[one-shot HSE06 on r2SCAN+rVV10 orbitals and geometries] slab model of the orthorhombic Pca21 HfO2 (111) surface (free-standing, 5 cation layers), polar axis along c, under +1.5% biaxial strain, 1 OH⁻ adsorbed on the positive surface and 1 H⁺ on the negative surface per 46 Å² cell (remark: not checked against measurements; sensitive to the arrangement of H): change in ionisation energy from the bare film (from the bulk band edge, mean of both faces) = -0.65 eV
[one-shot HSE06 on r2SCAN+rVV10 orbitals and geometries] a free-standing (100) film of 6 cation layers cut from polar orthorhombic (Pca21) ZrO2, polar axis c, with 2 H2O taken up on each face per 26 Å² cell (remark: not checked against measurements; sensitive to the arrangement of H): change in ionisation energy from the bare film (from the bulk band edge, mean of both faces) = -1.49 eV